1. atomic H adsorbed on Ni/Si-terminated NiSi(111) precovered with 1.9 dmap per nm², 1.54 nm² cell, dmap: 1-dimethylamino-2-propoxide: RPBE//rev-vdW-DF2 (remark: the same calculation in rev-vdW-DF2 missed its lab check on clean surfaces; the layer rearranges into a lower form than its reference) reaction energy of formation from gaseous H2 -0.52 eV